Simulation summary

Formula & Case & Functional & Remark & Result \\
\hline
regular silicon-oxygen bond near the interface of amorphous Al2O3 on amorphous SiO2 & 0.4 Å into the amorphous Al2O3 from interface 1, total charge 0, reaction: among the atoms of Si-O + a free H atom, a step that breaks Al-O, Al-O and Al-O and forms Al-O and O-H & DFT (r2SCAN) & one path at one site in one model; a more direct path may be much lower; only H's modes are counted, with one too many at the saddle; not checked against measurements & ΔZPE of the forward barrier for H 0.081 eV; zero-point energy of the transition state minus that of the reactant state, with deuterium 0.057 eV; zero-point contribution to the barrier of the back reaction with hydrogen -0.168 eV; zero-point correction to the reverse barrier with deuterium -0.119 eV; change in reaction energy due to zero-point energy, for hydrogen 0.249 eV; reaction-energy shift from zero-point motion for ²H 0.176 eV \\
amorphous mixed oxide of indium, gallium and zinc in the atomic proportions 2:1:3 & O atom (bonded to 4 Zn; 3.33 Å from the defect) at an O vacancy (charge +2; the missing O was bonded to 1 Ga and 3 Zn; nearest metals Zn at 2.3 Å, Zn at 2.4 Å, Zn at 2.6 Å, Ga at 3.0 Å and Zn at 3.4 Å) & DFT (r2SCAN) & such values missed their lab check; a learned potential made the glass & ¹⁷O quadrupole coupling constant (C_Q) 4.03 MHz; electric field gradient asymmetry parameter 0.88 \\